Q: What does the RPA on formation and cohesion (on r²SCAN's orbitals) give for LiSrP (P63/mmc)?
A: The cohesive energy by the RPA is 3.25 eV per atom and the formation energy by the RPA is -1.15 eV per atom.

Q: What does the RPA on formation and cohesion (on r²SCAN's orbitals) give for Mg3Se2S (Cc, #9)?
A: The cohesive energy by the RPA is 3.51 eV per atom and the formation energy by the RPA is -1.58 eV per atom.

Task: estimate the the RPA on formation and cohesion (on r²SCAN's orbitals) result for SrCa3Hf4O12 (Pm).
Answer: cohesive energy by the RPA 6.70 eV per atom and formation energy by the RPA -3.65 eV per atom

Task: estimate the the RPA on formation and cohesion (on r²SCAN's orbitals) result for ordered MgSe0.2S0.8 (I4/mmm, #139).
Answer: cohesive energy by the RPA 3.72 eV per atom and formation energy by the RPA -1.70 eV per atom